## Ti2SiAs3 (P-4m2), hafnium substitutional on titanium (Hf_Ti), site fraction 1/8
DFT-HSE06 results
density of states within about 0.4 eV of the Fermi level: 0.262 states/eV per atom

## A15 SnNb3 (Pm-3n), zinc substitutional on tin (Zn_Sn), site fraction 1/8
MS2 results
remark: doubtful: the average over energy may be far from the value at the Fermi level itself, and can even change the other way
density of states within about 0.4 eV of the Fermi level: 1.163 states/eV per atom